Simulation summary

Formula, Space group, System, Theory, Remark, Result
B-Nb2O5, C2/c, P interstitial (P_i), HSE06 hybrid DFT, a lower state may be missing; the host's gap is unsure; a less sure level; this method missed its lab check, (2+/4+) charge transition level above the VBM 3.73 eV; (2+/4+) charge transition level below the CBM 0.44 eV
2H-MoTe2, -, Cl dopant on a Te site (ClTe), HSE06 hybrid DFT, a less sure level; a lower state may be missing; this method missed its lab check, (0/+) charge transition level above the VBM 0.84 eV; (0/+) charge transition level below the CBM 0.37 eV
a-In-Ga-O (In:Ga = 2:1) containing an O_i defect, -, "site with a peroxide configuration at q = 0, O–Ga = 1.86 Å and O–In = 2.17 Å on one O, O–In = 2.22 and 2.52 Å on the other", r2SCAN meta-GGA, "a learned potential made the glass; not checked against measurements, and a related check on crystals missed; one site in one model; includes a lasting rearrangement of the glass", (2−/0) charge transition level above the VBM 0.54 eV
alpha-quartz SiO2, -, "As–H defect pair (As_Si–H_i), spin magnetic moments of 0 and 1 μB in charge states +2 and +1, respectively", DD-r²SCAN, it has rearranged away from the named sites; one charge is never the lowest (negative U); the pair isn't bound at some charges, (+/2+) charge transition level above the VBM 4.71 eV; (+/2+) charge transition level below the CBM 5.87 eV
Y interstitial in a-Si3N4, -, averaged over cells with only the lowest-energy site of each counted, DD-PBE0 on r²SCAN geometries, not checked against measurements; a learned potential made the glass; the guest binds to a flaw of the glass in some cells; an electronic state is unsure; charge or spin leaves the guest in some cells, (0/+) charge transition level above the VBM 3.26 eV
cubic Y2O3, -, F dopant on an O site (FO), DD-RSH-CAM, a lower state may be missing; the host's gap may be too wide; this method missed its lab check, (0/+) charge transition level above the VBM 6.11 eV; (0/+) charge transition level below the CBM 0.97 eV
vanadium-substituted W site in free-standing monolayer 2H-WTe2, -, -, HSE06 hybrid DFT, depends on the cell's size; such values missed their lab check, "(0/+) charge transition level above the VBM -0.11 eV; (0/+) charge transition level below the CBM 1.64 eV; Fermi-level position of the +1/0 charge-state transition, with the vacuum level as zero -5.11 eV"
interstitial O in amorphous InGaZnO4 of low density (5.53 g/cm³), -, mean over sites, HSE06 hybrid DFT, "a learned potential made the glass; not checked against measurements, and a related check on crystals missed", (2−/0) charge transition level above the VBM 1.41 eV
an adatom of S on free-standing monolayer PdS2 (pentagonal), -, -, dielectric-dependent range-separated hybrid r²SCAN, such values missed their lab check, "(−/0) charge transition level above the VBM 2.77 eV; (−/0) charge transition level below the CBM -0.01 eV; Fermi-level position of the 0/-1 charge-state transition, with the vacuum level as zero -3.76 eV"
Pb2ZrTiO6, R3m, Nb dopant on a Zr site (NbZr), G0W0@r²SCAN + r²SCAN relaxation energies, less sure for a partly filled d or f shell; a charge may not be stable; the host's gap is unsure; not converged with the cell's size; not checked against measurements, (0/+) charge transition level above the VBM 3.80 eV
an extra Sn atom in hydrogenated amorphous silicon carbonitride (SiCN:H) with 39% H, -, mean over cells' lowest sites, r2SCAN meta-GGA, not checked against measurements; the glass is a bond-switching model, (0/2+) charge transition level above the VBM 0.89 eV
Si2ON2, Cmc21, interstitial Pt, G0W0@r²SCAN + r²SCAN relaxation energies, "a lower state may be missing; spin-orbit coupling matters here, and is left out; less sure for a partly filled d or f shell; the host's gap may be too narrow; not converged with the cell's size; not checked against measurements", (0/+) charge transition level above the VBM 2.90 eV; (2−/0) charge transition level above the VBM 5.04 eV
alpha-Al2O3, R-3c, vanadium dopant on an Al site, DD-RSH-CAM, less sure for a partly filled d or f shell; the host's gap may be too wide; this method missed its lab check, (+/2+) charge transition level above the VBM 1.75 eV; (+/2+) charge transition level below the CBM 8.23 eV; (0/+) charge transition level above the VBM 3.24 eV; (0/+) charge transition level below the CBM 6.74 eV; (−/0) charge transition level above the VBM 6.22 eV; (−/0) charge transition level below the CBM 3.76 eV
diamond-cubic Ge, Fd-3m, "vanadium interstitial, spin magnetic moments of 3 and 4 μB in charge states +2 and +1, respectively", r2SCAN meta-GGA, this method missed its lab check, (+/2+) charge transition level above the VBM 0.17 eV; (+/2+) charge transition level below the CBM 0.28 eV
β-Si3N4, -, O interstitial (O_i), HSE06 hybrid DFT, a lower state may be missing; the host's gap may be too narrow; this method missed its lab check, (2−/0) charge transition level above the VBM 2.53 eV; (2−/0) charge transition level below the CBM 3.24 eV
2H-MoSe2, P63/mmc, B dopant on a Mo site (BMo), r²SCAN+rVV10 with HSE06 band edges, a charge may not be stable; a lower state may be missing; this method missed its lab check, (2−/−) charge transition level above the VBM 1.10 eV; (2−/−) charge transition level below the CBM 0.29 eV
2H-MoS2, -, Ce dopant on a Mo site (CeMo), G0W0@r²SCAN + r²SCAN+rVV10 relaxation energies, less sure for a partly filled d or f shell; not converged with the cell's size; not checked against measurements, (2−/−) charge transition level above the VBM 0.78 eV
monoclinic ZrO2, P21/c, Ni on Zr's site, G0W0@r²SCAN + r²SCAN relaxation energies, less sure for a partly filled d or f shell; the host's gap may be too narrow; not converged with the cell's size; not checked against measurements, (−/0) charge transition level above the VBM 1.61 eV
Rh_W point defect in suspended monolayer 2H-WSe2, -, -, rev-vdW-DF2, such values missed their lab check, "(−/0) charge transition level above the VBM 1.05 eV; (−/0) charge transition level below the CBM 0.54 eV; Fermi-level position of the 0/-1 charge-state transition, with the vacuum level as zero -4.26 eV; (2−/−) charge transition level above the VBM 2.12 eV; (2−/−) charge transition level below the CBM -0.52 eV; Fermi-level position of the -1/-2 charge-state transition, with the vacuum level as zero -3.19 eV"
N substituting for Se in free-standing monolayer 1T-HfSe2, -, -, r²SCAN+rVV10, "a shallow level, mostly set by the cell's size; depends on the cell's size; such values missed their lab check", "(−/0) charge transition level above the VBM 0.16 eV; (−/0) charge transition level below the CBM 0.79 eV; Fermi-level position of the 0/-1 charge-state transition, with the vacuum level as zero -5.74 eV"
Pb_W point defect in suspended monolayer 2H-WS2, -, -, r²SCAN+rVV10 + SOC, the same atoms are lower as another defect; such values missed their lab check, "(0/+) charge transition level above the VBM -0.04 eV; (0/+) charge transition level below the CBM 1.75 eV; Fermi-level position of the +1/0 charge-state transition, with the vacuum level as zero -5.76 eV; (−/0) charge transition level above the VBM 0.85 eV; (−/0) charge transition level below the CBM 0.86 eV; Fermi-level position of the 0/-1 charge-state transition, with the vacuum level as zero -4.87 eV"
B4 ZnO, -, "Bi dopant on a Zn site (BiZn), energetically preferred configuration in each charge state", DD-r²SCAN, not checked against measurements, (+/2+) charge transition level above the VBM 0.77 eV; ∂(ε(+2/+1) − E_VBM)/∂P -14 meV/GPa; pressure coefficient of the depth of the (+2/+1) charge transition level below the conduction band edge 29 meV/GPa
Si adatom on free-standing monolayer h-BN, -, -, r²SCAN+rVV10 + SOC, such values missed their lab check, "(+/2+) charge transition level above the VBM -1.63 eV; Fermi-level position of the +2/+1 charge-state transition, with the vacuum level as zero -7.67 eV; (0/+) charge transition level above the VBM 0.73 eV; Fermi-level position of the +1/0 charge-state transition, with the vacuum level as zero -5.31 eV; (−/0) charge transition level above the VBM 4.22 eV; Fermi-level position of the 0/-1 charge-state transition, with the vacuum level as zero -1.82 eV"
CuAu-ordered GaAlAs2, P-4m2, "Pt on Al's site, an ordered alloy", DD-RSH-CAM, "spin-orbit coupling matters here, and is left out; less sure for a partly filled d or f shell", (0/+) charge transition level above the VBM 0.46 eV; (0/+) charge transition level below the CBM 1.58 eV; (−/0) charge transition level above the VBM 0.85 eV; (−/0) charge transition level below the CBM 1.18 eV; (2−/−) charge transition level above the VBM 1.61 eV; (2−/−) charge transition level below the CBM 0.43 eV
bixbyite Sc2O3, -, S dopant on an O site (SO), r²SCAN with HSE06 band edges, the host's gap may be too narrow, (0/2+) charge transition level above the VBM 1.89 eV; (0/2+) charge transition level below the CBM 3.80 eV
oxygen occupying one nitrogen site in a single layer of β-ZrNCl in vacuum, -, -, HSE06 hybrid DFT, "a shallow level, mostly set by the cell's size; depends on the cell's size; such values missed their lab check", "(0/+) charge transition level above the VBM 2.51 eV; (0/+) charge transition level below the CBM 0.38 eV; Fermi-level position of the +1/0 charge-state transition, with the vacuum level as zero -4.92 eV"
bixbyite In2O3, Ia-3, "Br dopant on an O site (BrO), energetically preferred configuration in each charge state", r2SCAN meta-GGA, one charge would lose its carrier to a band; not checked against measurements, (+/2+) charge transition level above the VBM -0.23 eV; ∂(ε(+2/+1) − E_VBM)/∂P -8 meV/GPa; pressure coefficient of the depth of the (+2/+1) charge transition level below the conduction band edge 41 meV/GPa
monoclinic As2Se3, -, "P dopant on a Se site (PSe), site 4e (2 × As, mean bond length 2.41 Å)", DD-RSH-CAM, this method missed its lab check, (−/+) charge transition level above the VBM 1.05 eV; (−/+) charge transition level below the CBM 1.14 eV
ScAl7N8, Cm, "Si dopant on a N site (SiN), atomically ordered alloy, substitution at the 2a Wyckoff site, 4 neighbouring Al atoms, average site–Al distance 1.94 Å", r²SCAN with HSE06 band edges, the host's gap may be too narrow; this method missed its lab check, (0/+) charge transition level above the VBM 2.25 eV; (0/+) charge transition level below the CBM 3.09 eV; (−/0) charge transition level above the VBM 2.87 eV; (−/0) charge transition level below the CBM 2.47 eV
Sb substitutional at the Ga site of freestanding single-layer GaTe, -, -, r²SCAN+rVV10, such values missed their lab check, "(−/0) charge transition level above the VBM 1.74 eV; (−/0) charge transition level below the CBM 0.11 eV; Fermi-level position of the 0/-1 charge-state transition, with the vacuum level as zero -3.80 eV; (2−/−) charge transition level above the VBM 2.29 eV; (2−/−) charge transition level below the CBM -0.44 eV; Fermi-level position of the -1/-2 charge-state transition, with the vacuum level as zero -3.25 eV"
wurtzite GaN, P63mc, "Pb on Ga's site, net spin 0 μB at charge +1 and 1 μB at charge 0", DD-r²SCAN, -, (0/+) charge transition level above the VBM 2.90 eV; (0/+) charge transition level below the CBM 0.79 eV
4H-SiC, -, "P–H defect pair (P_Si–H_i), at the h site of Si, total magnetic moment 0 μ_B for q = +2 and 1 μ_B for q = +1, metastable configuration for q = +2", HISS, one charge is never the lowest (negative U); the pair isn't bound at some charges; this method missed its lab check, (+/2+) charge transition level above the VBM 1.93 eV; (+/2+) charge transition level below the CBM 1.75 eV